Calculated properties

aqueous species Bi(H2PO4)2(H2O)4⁺, distorted pentagonal pyramidal, singlet, ligand bound by 2 phosphoryl O, protonated at phosphoryl O ×4; ligand, in any protonation state: phosphate | B3LYP-D4/C-PCM with no outer waters | r_min(Bi–O_phosphoryl) 2.190 Å | longest bond from Bi to a ligand phosphoryl O 2.341 Å | minimum Bi–O(H2O) bond distance 2.479 Å | greatest bismuth–oxygen bond length to an aqua ligand 2.562 Å